Crystal & Space group & Method & Remark & Result \\
\hline
Ca3AsIBr2 & P4/mmm & PBEsol & - & m$_{h}$* (harmonic average over directions) 0.320 m₀; G$_{H}$ 22.84 GPa; Young's modulus (Voigt–Reuss–Hill average) 56.56 GPa; elastic constant C$_{11}$ 83.03 GPa; elastic constant C$_{12}$ 9.35 GPa \\
cubic ordered Mg$_{0.25}$Hg$_{0.75}$Se & P-43m & r2SCAN & doubtful: the gap is so narrow that the bands may be inverted & m$_{h}$* (harmonic average over directions) 0.095 m₀ \\